[RPBE on rescaled r2SCAN geometries] RuAl [Pm-3m] (remark: not checked against measurements): bulk ballistic G/A along [1-10] (T = 300 K) = 1.33 ×10¹⁵ S/m²
[DFT (r2SCAN)] RuSi [Pm-3m] (remark: not checked against measurements): bulk ballistic G/A along [10-1] (T = 300 K) = 0.431 ×10¹⁵ S/m²
[DFT (r2SCAN)] W [Im-3m] (remark: not checked against measurements): bulk ballistic G/A along [100] (T = 300 K) = 0.875 ×10¹⁵ S/m²
[PBEsol on rescaled r2SCAN geometries] Ag [Fm-3m] (remark: not checked against measurements): bulk ballistic G/A along [111] (T = 300 K) = 0.881 ×10¹⁵ S/m²